Calculated properties

r²SCAN+rVV10 run on In2Se4Si (I222) finished: density = 4.73 g/cm³, energy above competing phases = 99 meV/atom, cohesive energy = 3.52 eV/atom